Simulation summary

Formula	Space group	System	Functional	Computed largest gap near EF [eV]	Computed gap between the highest occupied and lowest unoccupied levels [eV]	expt.
CdSiP2 chalcopyrite	-	Ni replacing Si (Ni_Si), 1 in 8	r2SCAN+rVV10	0.930	0.000	undoped CdSiP2 (I-42d): band gap 2.2 eV
orthorhombic Cd3Hg3SeTe5	Pmm2	neutral Se antisite on the Hg site (Se_Hg) (site 2 of 3), 24-atom cell	HSE06	0.990	0.990	-